(Mg, Ta) co-doped rutile TiO2 with 1 Mg and 2 Ta on Ti sites in 16 formula units, lowest-energy ordering found, stress-free Cm structure, ideal rutile setting with a ≤ b, clamped single-domain response at 0 K
functional: r2SCAN+rVV10 with PBEsol's Born charges and ε∞
remark: this method missed its lab check; the rutile cell can't hold a distortion that may lower it; a very soft mode makes the permittivity uncertain along one axis; functionals disagree on how polar it is; the cell is polar, so this may be a frozen ferroelectric's response; undoped rutile TiO2 comes out much too soft
smallest principal static dielectric constant εs,min: 145
second-largest eigenvalue of the total (electronic + ionic) dielectric tensor: 188
largest eigenvalue of the static dielectric tensor: 510

rutile TiO2 with 1 Mg_Ti and 1 V_O per 8-f.u. cell, most stable candidate in the search, -2% biaxially strained (001) layer with Cm symmetry, rutile prototype axes with b ≥ a, monodomain at 0 K with no strain relaxation
functional: LDA
remark: the same calculation in r2SCAN+rVV10 missed its lab check; the cell is polar, so this may be a frozen ferroelectric's response; undoped rutile TiO2 comes out much too soft
smallest principal static dielectric constant εs,min: 54.5
second-largest eigenvalue of the total (electronic + ionic) dielectric tensor: 66.6
largest eigenvalue of the static dielectric tensor: 76.1

TiO2:La,Li (rutile, 1 La_Ti + 1 Li_i in 8 f.u.), stress-free P1 phase, most stable arrangement tested, ideal rutile frame with a ≤ b, single-domain state at fixed strain and 0 K
functional: PBEsol
remark: the same calculation in r2SCAN+rVV10 missed its lab check; the rutile cell is partly reconstructed; the cell is polar, so this may be a frozen ferroelectric's response; undoped rutile TiO2 comes out much too soft
smallest principal static dielectric constant εs,min: 15.0
second-largest eigenvalue of the total (electronic + ionic) dielectric tensor: 41.1
largest eigenvalue of the static dielectric tensor: 53.2

rutile TiO2 with 2 Y for Ti and 2 interstitial H in 8 formula units, lowest arrangement found, stress-free, space group Ima2, the ideal rutile cell's axes a ≤ b, single domain at 0 K and fixed strain
functional: LDA
remark: the same calculation in r2SCAN+rVV10 missed its lab check; undoped rutile TiO2 comes out much too soft
smallest principal static dielectric constant εs,min: 23.6
second-largest eigenvalue of the total (electronic + ionic) dielectric tensor: 53.2
largest eigenvalue of the static dielectric tensor: 54.3